Q: What does WC give for Be3CdTe4 (P-43m)?
A: The lowest ω_opt(Γ) (< 0 if imaginary) is 61.95 1/cm.